Crystal; Symmetry; System; Method; Remark; Result
YAl3N4; Cm; platinum substitutional on yttrium, alloy with an ordered atomic arrangement; HSE06; -; emission linewidth at room temperature for hole capture by the -1 charge state 0.50 eV
amorphous In-Ga oxide (In:Ga = 2:1); -; "In atom (with a share of the trapped electrons; neighbours O at 2.09, 2.15, 2.21 and 2.22 Å; nearest metal Ga at 2.62 Å; 3.38 Å from the defect) at an O vacancy holding one H (charge -1; as H on metal; the missing O was bonded to 2 In and 1 Ga; nearest metals In at 1.9 Å, In at 2.0 Å, Ga at 2.8 Å, In at 3.4 Å and In at 3.4 Å)"; r2SCAN; "a learned potential made the glass; it may ionize in a larger cell; metals trap two of the electrons, and in HSE06 such forms are almost never as stable as charge +1; includes a lasting rearrangement of the glass"; excess s-electron population in the atomic sphere over that of the same atom in the absence of the defect 0.06
Ta5N6; P63/mcm; rhodium interstitial; r2SCAN; -; "q_Bader(Rh) 0.06 e; local magnetic moment on Rh 0 μ_B; relaxation volume 11.4 Å3; minimum Rh-N distance 1.94 angstrom"
wurtzite GaN; P63mc; Li on Ga's site next to interstitial H, charge +1, spin 1, about Cs symmetry, nucleus: Ga with 4 N at 1.91 to 1.96 Å, 3.84 Å from the atom with the most spin, mean of 2 alike; HSE06; the isotropic part lacks core polarization; "⁶⁹Ga isotropic hyperfine coupling -6.85 MHz; Ga-69 dipolar hyperfine constant A_dip (A∥ = A_iso + 2A_dip) 0.59 MHz"
GaAl3P4; P-43m; molybdenum interstitial, alloy with an ordered atomic arrangement; r2SCAN with HSE06 band edges; a lower state may be missing; "ZPL position for hole capture by a center of charge 0 1.15 eV; lattice reorganization energy λ (h⁺ capture, initial q = 0) 0.18 eV; mean energy of the phonons coupled to hole capture by a centre of charge 0 41 meV; lower limit of the Huang-Rhys parameter for hole capture at q = 0 4.3; classical barrier for nonradiative hole capture in charge state 0 1.35 eV; emission linewidth at room temperature for hole capture by the 0 charge state 0.25 eV"
bare (0001) surface of hexagonal La2O3; -; reaction LaCl3(CO)* + 3 H* (on O) → La vacancy holding 3 H + LaCl3(CO)(g) at a top La atom (originally bonded to 6 O), cell area 1.20 nm²; r2SCAN+rVV10; "not checked against measurements; a state may be metastable"; energy required for desorption of the etch product 5.03 eV
a-GaZnO (Ga:Zn = 5:1); -; O atom (bonded to 3 Ga at 1.83 to 1.89 Å) (the higher in coupling of 2 such), pristine, quenched model 8; r2SCAN; "such values missed their lab check; a learned potential made the glass"; "electric quadrupole coupling constant C_Q of the O-17 nucleus 6.59 MHz; EFG asymmetry parameter η 0.33"
α-quartz SiO2(0001) with 9.7 nm⁻² of geminal silanols and 0.7 nm⁻² of added HF; -; recoil ejection of SiF(OH) from the surface, COM kick to SiF(OH) along the outward normal, E_recoil = 18.82 eV, 2 Si-O bonds to slab, group's Si at depth 3.17 Å from topmost atom, A_cell = 1.44 nm², T = 0 K, one run; r2SCAN molecular dynamics; may be off, as the trajectory didn't conserve energy well; "ΔPE at 7.22 fs 2.61 eV; ΔPE at 14.74 fs 5.82 eV; ΔPE at 24.45 fs 8.80 eV; ΔPE at 38.94 fs 11.76 eV; ΔPE at 62.89 fs 12.32 eV; ΔPE at 95.36 fs 13.31 eV"